{"formula": "Sn3Se2Te4", "sg": "No. 187", "xc": "hybrid DFT (HSE06)", "density of states within about 0.2 eV of the Fermi level [states/eV per atom]": 0.411}
{"formula": "Pt-Ag compound Pt5Ag", "sg": "No. 123", "case": "biaxially strained by +1.6% in the (100) plane", "xc": "hybrid DFT (HSE06)", "density of states within about 0.2 eV of the Fermi level [states/eV per atom]": 0.903, "energy relative to the unstrained cell [meV/atom]": 7.520, "mean in-plane stress, positive in tension [GPa]": 4.599}
{"formula": "TiTeSe2", "sg": "Pm", "case": "+3.6% uniaxial strain along [100]", "xc": "r²SCAN+D3(BJ)", "remark": "doubtful: the average over energy may be far from the value at the Fermi level itself, and can even change the other way", "density of states within about 0.2 eV of the Fermi level [states/eV per atom]": 0.188}
{"formula": "zirconium tritelluride (ZrTe3)", "sg": "No. 11", "xc": "rev-vdW-DF2", "density of states within about 0.2 eV of the Fermi level [states/eV per atom]": 0.336}
{"formula": "NbW5Mo", "sg": "Fmm2", "xc": "hybrid DFT (HSE06)", "density of states within about 0.2 eV of the Fermi level [states/eV per atom]": 0.322}
{"formula": "Ti2V2CN3", "sg": "Cmmm", "case": "+2.4% uniaxial strain along [001]", "xc": "TM", "density of states within about 0.2 eV of the Fermi level [states/eV per atom]": 0.493}
{"formula": "MnP-type MoAs", "sg": "Pnma", "xc": "rev-vdW-DF2", "density of states within about 0.2 eV of the Fermi level [states/eV per atom]": 0.610}
{"formula": "ordered Sn0.6Ge0.4", "sg": "No. 8", "xc": "DFT (r2SCAN)", "density of states within about 0.2 eV of the Fermi level [states/eV per atom]": 0.395}
{"formula": "ordered In0.75Ga0.25Sn", "sg": "No. 65", "xc": "MS2", "remark": "doubtful: the k-mesh, or the interpolation on it, may be too coarse", "density of states within about 0.2 eV of the Fermi level [states/eV per atom]": 0.495}
{"formula": "iridium copper telluride IrCu2Te6", "sg": "No. 162", "xc": "DFT (r2SCAN)", "density of states within about 0.2 eV of the Fermi level [states/eV per atom]": 0.566}
{"formula": "lead platinum nitride PbPtN", "sg": "No. 131", "xc": "DFT (r2SCAN)", "density of states within about 0.2 eV of the Fermi level [states/eV per atom]": 0.331}
{"formula": "Cu-Ag compound CuAg4", "sg": "No. 71", "xc": "hybrid DFT (HSE06)", "density of states within about 0.2 eV of the Fermi level [states/eV per atom]": 0.218}
{"formula": "ZrNbGa4", "sg": "P6/mmm", "xc": "DFT (r2SCAN)", "density of states within about 0.2 eV of the Fermi level [states/eV per atom]": 0.896}
{"formula": "magnesium zirconium chromium nitride Mg2ZrCrN4", "sg": "No. 10", "xc": "DFT (PBEsol)", "density of states within about 0.2 eV of the Fermi level [states/eV per atom]": 0.314, "spin polarisation near the Fermi level [%]": 99.64, "largest spin moment on one atom [μB]": 1.959}
{"formula": "PtO2F", "sg": "No. 20", "xc": "DFT (r2SCAN)", "density of states within about 0.2 eV of the Fermi level [states/eV per atom]": 0.723}
{"formula": "FeW3", "sg": "Fm-3m", "xc": "DFT (PBEsol)", "density of states within about 0.2 eV of the Fermi level [states/eV per atom]": 0.597, "mean Fermi velocity [10⁵ m/s]": 3.166, "spin polarisation near the Fermi level [%]": 23.61, "largest spin moment on one atom [μB]": 1.840}
{"formula": "ordered Y2Si2.5Ge0.5", "sg": "No. 12", "xc": "AM05", "density of states within about 0.2 eV of the Fermi level [states/eV per atom]": 0.283}
{"formula": "potassium zirconium chloride KZrCl3", "sg": "No. 194", "xc": "DFT (PBEsol)", "remark": "doubtful", "density of states within about 0.2 eV of the Fermi level [states/eV per atom]": 0.419}
{"formula": "Ti-Pt-Al compound TiPt2Al", "sg": "No. 225", "xc": "DFT (LDA)", "density of states within about 0.2 eV of the Fermi level [states/eV per atom]": 0.847, "mean Fermi velocity [10⁵ m/s]": 3.810}
{"formula": "Au2CdGeTe4", "sg": "I-42m", "xc": "SCAN", "density of states within about 0.2 eV of the Fermi level [states/eV per atom]": 0.111}
{"formula": "Pu-Co compound PuCo2", "sg": "No. 227", "xc": "optB86b-vdW", "density of states within about 0.2 eV of the Fermi level [states/eV per atom]": 3.298, "largest spin moment on one atom [μB]": 0.000}
{"formula": "cesium manganese oxide CsMnO2", "sg": "No. 227", "xc": "DFT (r2SCAN)", "density of states within about 0.2 eV of the Fermi level [states/eV per atom]": 0.281, "spin polarisation near the Fermi level [%]": 100, "largest spin moment on one atom [μB]": 3.396}
{"formula": "V-Rh-Pt compound V2Rh3Pt", "sg": "No. 65", "case": "under +4.5% shear between [010] and [001]", "xc": "DFT (r2SCAN)", "density of states within about 0.2 eV of the Fermi level [states/eV per atom]": 0.929, "energy relative to the unstrained cell [meV/atom]": 11.52, "shear stress [GPa]": 5.988}
{"formula": "chromium niobium tungsten nitride Cr2NbWN4", "sg": "No. 156", "case": "+1.6% equibiaxial strain in (0001), other strain components zero", "xc": "AM05", "density of states within about 0.2 eV of the Fermi level [states/eV per atom]": 0.425}